First-principles data

Q: What does transition-state theory on r2SCAN+rVV10 (no better than guessing on published processes) give for the initial uptake of AsH3 with no inhibitor on Cl-passivated Si(100)-2×1 surface (one Cl per dimer atom) relative to amorphous SiO₂ with 4.1 OH groups per nm² (precursor partial pressure 10 Pa) (remark: this method missed its lab check on sticking probabilities; first steps on ideal surfaces, not a film's selectivity; one patch of a glass that a learned potential made; the limits are for a further step that takes 1 s or no time; the slab has a lower form; this approach missed its lab check on selectivity)?
A: The lower-limit uptake-rate ratio of chlorine-passivated silicon to SiO₂ at 400 °C (log10 scale) is 5.7, the lower-limit uptake-rate ratio of chlorine-passivated silicon to SiO₂ at 500 °C (log10 scale) is 4.9, the lower-limit uptake-rate ratio of chlorine-passivated silicon to SiO₂ at 600 °C (log10 scale) is 4.2, the upper limit of the log10 uptake rate ratio, Cl-terminated Si vs. SiO₂, at 400 °C is 9.6, the upper limit of the log10 uptake rate ratio, Cl-terminated Si vs. SiO₂, at 500 °C is 8.3 and the upper limit of the log10 uptake rate ratio, Cl-terminated Si vs. SiO₂, at 600 °C is 7.3.